Crystal, Case, Theory, Remark, Result
bare TiN(100), "reaction HfCl4 → HfCl4* (between the inhibitors) at a full inhibitor layer of ethanol (bound by EtOH → C2H5O* + ½ H2; 6.7 per nm²), less one molecule per cell,, 1.78 nm² cell, gas at 10 Pa", transition-state theory on optB88-vdW//r2SCAN+rVV10, "not checked against measurements; from a constrained structure, not a true saddle; the top may be a constrained point on the way into the layer; with estimated vibrations", log10(k/s⁻¹) from the adsorbed state at 250 °C 9.5
"amorphous Si3N4 with 4.3 NH2 and 4.3 NH per nm², carrying the product of Mo(cht)(CO)3 → Mo(cht)(CO)2* + CO", "reaction Mo(cht)(CO)2* + H2 → Mo(cht)(CO)(H2)* + CO, 1.16 nm² cell, gas at 10 Pa", transition-state theory on rev-vdW-DF2//r2SCAN+rVV10, not checked against measurements; its edge-sharing tetrahedra may be unusually reactive; one patch of a glass that a learned potential made; the slab has a lower form; with estimated vibrations, log10(k/s⁻¹) from the adsorbed state at 250 °C -7.8
a-Al2O3 slab with 7.2 surface OH per nm², "reaction [C2H3O2]* + AlMe2(OiPr) → Me* + [C2H3O2]AlMe(OiPr)* (AlMe2(OiPr) = isopropoxodimethylaluminium) at a full inhibitor layer of acetic acid (bound by AcOH + OH* → C2H3O2* + H2O; 5.4 per nm²), A = 1.11 nm², P = 10 Pa", transition-state theory on ωB97M-V//r2SCAN+rVV10, not checked against measurements; one patch of a glass that a learned potential made; the reference layer relaxed to a lower form; the slab has a lower form; with estimated vibrations, log10(k/s⁻¹) from the adsorbed state at 250 °C -9.4
a-SiO2 slab with 4.1 surface OH per nm², "reaction O-[C4H12NSi]* + WCl5 → O-WCl4* + [C4H12NSi]Cl at a full inhibitor layer of bis(dimethylamino)dimethylsilane (bound by SiMe2(NMe2)2 + H* → SiC4H12N* + C2H7N; 2.1 per nm²), less one molecule per cell,, A = 1.45 nm², P = 10 Pa", transition-state theory on optB88-vdW//r2SCAN+rVV10, not checked against measurements; one patch of a glass that a learned potential made; the reference layer relaxed to a lower form; the slab has a lower form; with estimated vibrations, log10(k/s⁻¹) from the adsorbed state at 400 °C -2.8
clean ruthenium (0001) surface, "reaction Hf(NMe2)4 → Hf(NMe2)3* + NMe2* (Hf(NMe2)4 = tetrakis(dimethylamido)hafnium) at a full inhibitor layer of methanesulfonic acid (bound by MeSO3H → CH3SO3* + ½ H2; 5.7 per nm²), A = 1.57 nm², P = 10 Pa", transition-state theory on rev-vdW-DF2//r2SCAN+rVV10, "not checked against measurements; a structure isn't fully relaxed; an inhibitor lifts off the surface, over an unknown barrier; from a constrained structure, not a true saddle; includes a rearrangement of the surface; the inhibitors move aside, over an unknown barrier; with estimated vibrations", log10(k/s⁻¹) from the adsorbed state at 250 °C -28.0
clean tungsten (110) surface, "reaction [C2H6N]* + HfCl4 → Cl* + [C2H6N]HfCl3 at a full inhibitor layer of tris(dimethylamino)(methyl)silane (bound by SiMe(NMe2)3 → SiC5H15N2* + C2H6N*; 1.3 per nm²), A = 1.48 nm², P = 10 Pa", transition-state theory on optB88-vdW//r2SCAN+rVV10, not checked against measurements; an unconfirmed saddle; with estimated vibrations, log10(k/s⁻¹) from the adsorbed state at 250 °C -4.1
a-Ta2O5 slab with 4.7 surface OH per nm², "reaction O-[C3H9Si]* + MoO2Cl2 → O-MoOCl2(O[C3H9Si])* at a full inhibitor layer of (dimethylamino)trimethylsilane (bound by SiMe3(NMe2) + H* → SiC3H9* + C2H7N; 3.9 per nm²), less one molecule per cell,, A = 1.27 nm², P = 10 Pa", transition-state theory on rev-vdW-DF2//r2SCAN+rVV10, not checked against measurements; one patch of a glass that a learned potential made; the slab has a lower form; with estimated vibrations, log10(k/s⁻¹) from the adsorbed state at 400 °C -1.5
clean copper (111) surface, "reaction [C8H20NSi]* + Hf(NMe2)4 → NMe2* + [C8H20NSi]Hf(NMe2)3* (Hf(NMe2)4 = tetrakis(dimethylamido)hafnium) at a full inhibitor layer of butyl(dimethylamino)dimethylsilane (bound by SiMe2(nBu)(NMe2) → SiC8H20N* + ½ H2; 1.3 per nm²), A = 1.48 nm², P = 10 Pa", transition-state theory on rev-vdW-DF2//r2SCAN+rVV10, "not checked against measurements; from a constrained structure, not a true saddle; with estimated vibrations", log10(k/s⁻¹) from the adsorbed state at 250 °C -11.3
a-HfO2 slab with 6.7 surface OH per nm², "reaction SiMe2(tBu)(NMe2) → SiMe2(tBu)* + NMe2* (with further changes of bonds; SiMe2(tBu)(NMe2) = (tert-butyl)(dimethylamino)dimethylsilane), A = 1.19 nm², P = 10 Pa", transition-state theory on HSE06-D3(BJ)//r2SCAN+rVV10, r2SCAN+rVV10 missed its lab check on sticking probabilities; a lower path may exist; one patch of a glass that a learned potential made; with estimated vibrations, log10(k/s⁻¹) from the adsorbed state at 250 °C -10.3